[HSE06 hybrid DFT] ordered GaTe0.5S0.5, two-dimensional (2D) nanosheet (remark: doubtful): electron affinity (EA) = 3.55 eV